[HSE06 on r2SCAN geometries] InGaZnO4 quenched into the amorphous state at 3 K ps⁻¹, O atom (bonded to 2 In and 1 Ga; 3.36 Å from the defect) (the higher in coupling of 2 such) at interstitial H (charge +1; as a hydroxyl; nearest metals Zn at 2.4 Å, Zn at 2.4 Å, In at 2.5 Å, Ga at 2.6 Å and Ga at 2.9 Å) (remark: such values missed their lab check; a learned potential made the glass; includes a lasting rearrangement of the glass): ¹⁷O C_Q = 4.96 MHz